At the derived from Berry phases under strain for piezoelectricity (r2SCAN+rVV10, with HSE06's ε∞) level, Zn3MnS4 in P3m1 shows a figure of merit for sensing in a substrate-clamped film of 3.4 GV/m.

According to derived from Berry phases under strain for piezoelectricity (r2SCAN+U, with HSE06's ε∞), the lanthanum samarium chromium oxide La3SmCr4O12 in Pm, no. 6 has a figure of merit for sensing in a substrate-clamped film of 0.9 GV/m.

At the derived from Berry phases under strain for piezoelectricity (r2SCAN+rVV10, with PBEsol+U's ε∞) level, Cd2MnTe3 in P3m1 shows a figure of merit for sensing in a substrate-clamped film of 1.2 GV/m.